Calculated properties

Task: estimate the DFT (r2SCAN) result for Au<sub>3</sub>SiBi (space group #31).
Answer: reflectance (λ = 450 nm) 63 %, reflectance (λ = 550 nm) 62 %, reflectance (λ = 633 nm) 61 % and reflectance (λ = 650 nm) 61 %

Q: What does DFT (r2SCAN) give for Ba<sub>4</sub>Re<sub>6</sub>O<sub>19</sub> (space group #197)?
A: The reflectance (λ = 450 nm) is 9 %, the reflectance (λ = 550 nm) is 21 %, the reflectance (λ = 633 nm) is 19 % and the reflectance (λ = 650 nm) is 23 %.

Task: estimate the DFT (r2SCAN) result for Mg<sub>4</sub>Au<sub>2</sub>Ga<sub>5</sub> (space group #10).
Answer: reflectance (λ = 450 nm) 75 %, reflectance (λ = 550 nm) 77 %, reflectance (λ = 633 nm) 80 % and reflectance (λ = 650 nm) 81 %

Q: What does DFT (r2SCAN) give for Ba2AgIn3Ga4 (space group P-4m2)?
A: The reflectance (λ = 450 nm) is 56 %, the reflectance (λ = 550 nm) is 57 %, the reflectance (λ = 633 nm) is 58 % and the reflectance (λ = 650 nm) is 56 %.

Q: What does r²SCAN+rVV10 give for InSn<sub>4</sub>Se<sub>5</sub> (space group #71)?
A: The reflectance (λ = 450 nm) is 66 %, the reflectance (λ = 550 nm) is 59 %, the reflectance (λ = 633 nm) is 55 % and the reflectance (λ = 650 nm) is 55 %.

Q: What does DFT (r2SCAN) give for Sr3Cu4Zn4 (space group Immm)?
A: The reflectance (λ = 450 nm) is 65 %, the reflectance (λ = 550 nm) is 69 %, the reflectance (λ = 633 nm) is 72 % and the reflectance (λ = 650 nm) is 73 %.

Task: estimate the DFT (r2SCAN) result for Ni<sub>5</sub>AlP (space group #123).
Answer: reflectance (λ = 450 nm) 56 %, reflectance (λ = 550 nm) 60 %, reflectance (λ = 633 nm) 64 % and reflectance (λ = 650 nm) 66 %

Task: estimate the DFT (r2SCAN) result for Zr<sub>2</sub>Rh (space group #62).
Answer: reflectance (λ = 450 nm) 46 %, reflectance (λ = 550 nm) 49 %, reflectance (λ = 633 nm) 51 % and reflectance (λ = 650 nm) 51 %

Q: What does r²SCAN+rVV10 give for Ba4In6Bi7 (space group Im-3m)?
A: The reflectance (λ = 450 nm) is 60 %, the reflectance (λ = 550 nm) is 60 %, the reflectance (λ = 633 nm) is 59 % and the reflectance (λ = 650 nm) is 59 %.

Task: estimate the DFT (r2SCAN) result for Zr<sub>6</sub>AlSn<sub>2</sub> (space group #189).
Answer: reflectance (λ = 450 nm) 43 %, reflectance (λ = 550 nm) 42 %, reflectance (λ = 633 nm) 56 % and reflectance (λ = 650 nm) 58 %

Task: estimate the r²SCAN+rVV10 result for Sr<sub>2</sub>PdAs<sub>3</sub> (space group #69).
Answer: reflectance (λ = 450 nm) 45 %, reflectance (λ = 550 nm) 43 %, reflectance (λ = 633 nm) 38 % and reflectance (λ = 650 nm) 38 %

Q: What does DFT (r2SCAN) give for Sr3Y3ScS8 (space group R-3m)?
A: The reflectance (λ = 450 nm) is 13 %, the reflectance (λ = 550 nm) is 10 %, the reflectance (λ = 633 nm) is 6 % and the reflectance (λ = 650 nm) is 6 %.

Q: What does DFT (r2SCAN) give for Sr<sub>2</sub>Pd<sub>6</sub>Bi (space group #12)?
A: The reflectance (λ = 450 nm) is 47 %, the reflectance (λ = 550 nm) is 49 %, the reflectance (λ = 633 nm) is 56 % and the reflectance (λ = 650 nm) is 56 %.

Task: estimate the DFT (r2SCAN) result for ZrCoCuAl (space group F-43m).
Answer: reflectance (λ = 450 nm) 42 %, reflectance (λ = 550 nm) 45 %, reflectance (λ = 633 nm) 47 % and reflectance (λ = 650 nm) 48 %

Q: What does DFT (r2SCAN) give for ordered W<sub>0.5</sub>Mo<sub>0.5</sub>Rh<sub>3</sub> (space group #187)?
A: The reflectance (λ = 450 nm) is 71 %, the reflectance (λ = 550 nm) is 67 %, the reflectance (λ = 633 nm) is 65 % and the reflectance (λ = 650 nm) is 65 %.

Q: What does DFT (r2SCAN) give for Zn<sub>9</sub>In<sub>3</sub>Ga<sub>2</sub> (space group #71)?
A: The reflectance (λ = 450 nm) is 88 %, the reflectance (λ = 550 nm) is 86 %, the reflectance (λ = 633 nm) is 88 % and the reflectance (λ = 650 nm) is 89 %.